Calculated properties

HfZrO4 (Pc, no. 7), carbon at the oxygen position adjacent to tungsten at the hafnium position (C_O–W_Hf), spin-1/2 center of approximate C1 symmetry in the +1 charge state, on the O site bonded to 2 Hf and 1 Zr (mean bond length 2.11 Å), polar o-phase, Hf and Zr ordered on alternate (001) planes by DD-PBE0 on HSE06 geometries (remark: this charge is never the stable one) → integrated spin density summed over all C sites 0.52 electrons, integrated spin density summed over all Hf sites 0.00 electrons, integrated spin density summed over all O sites 0.29 electrons, integrated spin density summed over all W sites 0.19 electrons, integrated spin density summed over all Zr sites 0.00 electrons
4H-SiC (P63mc), Ga on Si's site next to S on C's site, 4H polytype, charge 0, spin 1/2, on the hexagonal site of C and the hexagonal site of Si, about C1 symmetry by DFT-HSE06 (remark: may not be the lowest state of this charge; the cell is far too small for this state; sensitive to the k-mesh) → integrated spin density summed over all C sites 0.24 electrons, integrated spin density summed over all Ga sites 0.00 electrons, integrated spin density summed over all S sites 0.03 electrons, integrated spin density summed over all Si sites 0.73 electrons